First-principles data

| crystal | space group | system | theory | remark | photon energy of vertical emission on hole capture at charge -2, if radiative [eV] | vertical hole photoionization energy of the defect in charge state -1 [eV] |
|---|---|---|---|---|---|---|
| monoclinic HfO2 | P21/c | Cu on Hf's site, net spin 2 μB at charge -1 and 1 μB at charge -2, in a metastable form at charge -2 | HSE06 | the spin is unsure; the host also self-traps holes; such energies were too low in their lab check | 0.80 | 2.69 |